Simulation summary

* tetragonal La2O2Te (101) deposited on tetragonal AlGaAs2 (100) [zincblende (110)]: r2SCAN+rVV10 work of separation 0.503 J/m², shortest distance across 2.63 Å, interface dipole -1.77 eV
* CaCu5-type YCo5 (11-21) deposited on cubic HfPdSn (100): r2SCAN+rVV10 (remark: this method failed a lab check: work of separation) work of separation 3.46 J/m²